Formula  Symmetry  Theory  Volume [A^3/atom]
Sc2TaS5  #2  r2SCAN+rVV10  21.0